Simulation summary

Calculations on TaW4Mo4 in I4/mmm, tetragonal with r²SCAN+SOC (remark: doubtful: it includes the strain energy of another functional's geometry) yield a formation energy of -0.07 eV/atom.
With MVS, we obtain for a substitutional Se impurity at the Te site (Se_{Te}) (site 5 of 5) in La2Te5 in P21/m, monoclinic (1 in 20) an average DOS within approximately ±0.4 eV of the Fermi level of 0.212 states/eV per atom.
With DFT-HSE06, we obtain for Ga substituting for Ge (site 1 of 3) in Sn2Ge3S2Se3 in Cm (1 in 9) a theoretical electronic gap between occupied and empty levels of 0.000 eV.
Calculations on the (110) facet of Rb2PbO3 in Pnma, orthorhombic (7.9 Å film) with DFT-PBEsol yield a surface energy of 0.39 J/m2.
With optB86b-vdW, we obtain for a substitutional Pt impurity at the Cu site (Pt_{Cu}) in Rh4CuZnGa2 in P4/mmm, tetragonal (1 in 4) an average DOS within approximately ±0.4 eV of the Fermi level of 0.623 states/eV per atom.
With r²SCAN+rVV10, we obtain for the (001) facet of Mg8AuAl2 in Immm, orthorhombic (14.3 Å film) a theoretical electronic band gap of 0.00 eV.
Calculations on WPd3Au in Cm with DFT-r2SCAN yield an average distance from Pd to its 12 nearest neighbors of 2.790 angstrom and an average distance from Au to its 12 nearest neighbors of 2.798 angstrom.
Calculations on Ta2WSn in Ama2, orthorhombic with DFT-r2SCAN yield an average distance from Ta to its 14 nearest neighbors of 3.038 angstrom.
Calculations on a (0001) film of Mg4PdAu2 (about 15 Å thick (on the ordered crystal's own axes), with Ag for the outermost Mg) with rev-vdW-DF2 yield a theoretical electronic band gap of 0.00 eV.
Calculations on HfTaC2 in P4/nmm, tetragonal with DFT (LDA) yield an average DOS within approximately ±0.2 eV of the Fermi level of 0.273 states/eV per atom.
Calculations on the (100) facet of Rb2MgHF3 in Immm, orthorhombic (4.0 Å film) with DFT-PBEsol yield a theoretical electronic band gap of 3.80 eV.
Calculations on Mo2Cr3C2 in C2/m, monoclinic with DFT-PBEsol yield a V/N of 10.3 Å³ per atom.
With r²SCAN+SOC, we obtain for the (110) facet of chalcopyrite ZnSnN2 (5.0 Å film) an E_vac − E_VBM of 5.45 eV.
With DFT-r2SCAN, we obtain for MgLa2SiO6 in I4/m a reciprocal of the direction-averaged inverse hole effective mass of 1.518 m_e.
Calculations on the (110) surface of ZrAg5 in P4/mmm (8.3 Å film) with DFT-r2SCAN yield an average DOS within approximately ±0.2 eV of the Fermi level of 0.572 states/eV per atom.
Calculations on the neutral Sr vacancy (V_{Sr}) in SrNi2Sb2 in P4/nmm, tetragonal (30-atom cell, from the pure elements) with r²SCAN+rVV10 (remark: doubtful: it includes the strain energy of another functional's geometry) yield a formation energy of 3.81 eV.
Calculations on a substitutional Cd impurity at the Mg site (Cd_{Mg}) (site 1 of 3) in Mg3Zr2Ga3 in Pmmm, orthorhombic (1 in 12) with DFT-HSE06 yield a ΔE_sub of -0.12 eV.
Calculations on the (0001) facet of Mn2Ga2Sn in P-3m1, trigonal (9.9 Å film) with DFT (LDA) yield an E_vac − EF of 4.74 eV.
Calculations on the (001) surface of CoCu2 in P2/m (18.5 Å film) with DFT-PBEsol yield an average DOS within approximately ±0.2 eV of the Fermi level of 0.949 states/eV per atom, a spin polarisation near the Fermi level of -63.93 % and a largest local spin magnetic moment μ_spin of 1.607 μB.
Calculations on the (101) surface of BaScAs in P4/nmm (11.9 Å film) with DFT-r2SCAN yield a surface energy of 0.86 J/m2.
With MACE-MPA-0 (machine-learned potential), we obtain for Fe2CoNi in R3m, rhombohedral a V/N of 11.6 Å³ per atom.
Calculations on SrBi2HfSO5 in P1, triclinic with DFT-r2SCAN yield an avg. NN distance (S) of 2.577 angstrom.
Calculations on Cs2AgAuCl6 in I4/mmm with DFT-PBEsol (remark: doubtful: two programs disagree under PBEsol) yield a theoretical electronic gap between occupied and empty levels of 0.513 eV.
With SevenNet-0 (machine-learned potential), we obtain for the (101) facet of Ag3Cu in P4/nmm, tetragonal (8.4 Å film) a surface energy of 0.96 J/m2.